monolayer MoS<sub>2</sub> with 1.4 F per nm² adsorbed, 1.40 nm² cell by r2SCAN+rVV10 (remark: from a provisional projection) -> mean F-S ICOHP (added F bonded to 1 S) -5.49 eV, mean F-S bond order ICOBI (added F bonded to 1 S) 0.50